According to DFT-LDA, sphalerite-type cadmium selenide (biaxial ε∥ = +2%, (110) plane) has an energy relative to the unstrained structure of 5.474 meV atom⁻¹ and a half-trace of the in-plane stress tensor (compression negative) of 1.710 GPa.
According to DFT-LDA, Mg4Sb2O (space group I4/mmm) has a G_VRH of 35.41 GPa, an E_Hill of 91.05 GPa, a single-crystal elastic constant C11 of 123.8 GPa, a single-crystal elastic constant C12 of 28.95 GPa and a single-crystal elastic constant C13 of 52.20 GPa.